Simulation summary

Formula & Symmetry & System & Functional & Remark & Result \\
\hline
TiN(111) with a full monolayer of O at the next-layer N lattice sites and 1/3 ML H bonded to O & - & reaction O-H* + MoO2Br2 → O-MoO2Br* + HBr, 0.93 nm² cell & RPBE//r2SCAN+rVV10 & not checked against measurements; a structure isn't fully relaxed & ΔE$_{rxn}$ (separated reactants → adsorbed products) 0.49 eV; reaction energy to the fully separated products, referenced to the separated reactants 0.47 eV; energy cost of desorbing the volatile by-product -0.01 eV \\
β-Si3N4 & P63/m & As on Si's site, net spin 0 μB at charge +1 and 1 μB at charge 0 & DD-r2SCAN & one charge is never the lowest (negative U); such values missed their lab check & vertical PL energy, conduction band electron captured by the defect at q = +1 1.16 eV; Franck-Condon photoionization energy for electron release from charge 0 4.43 eV; classical (Franck-Condon) emission energy for radiative hole capture at charge 0 2.52 eV; vertical optical transition energy for hole ionization at q = +1 5.79 eV \\
substitutional N on the O site in amorphous Ga-Zn-O (Ga:Zn = 2:1) & - & at an O site originally bonded to Ga at 1.84 Å, Ga at 1.86 Å, Ga at 1.87 Å & HSE06 (relaxed in HSE06) & a learned potential made the glass; not checked against measurements, and a related check on crystals missed; one site in one model & donor ionization energy (0/1+) 1.52 eV; (1−/0) acceptor level below the conduction band 1.71 eV; (1−/1+) transition level above the valence band 1.73 eV; (0/1+) donor level above the valence band 1.83 eV; acceptor ionization energy (1−/0) 1.64 eV \\
gas-phase ion-pair formation e⁻ + VO(OiPr) → VO⁻ + OiPr⁺ (rearranged) + e⁻ & - & - & CCSD(T)//ωB97X-D3(BJ) & not checked against measurements; some of this molecule's thresholds have a large triples correction; spin-contaminated & thermochemical reaction threshold ΔE(0 K) 8.67 eV \\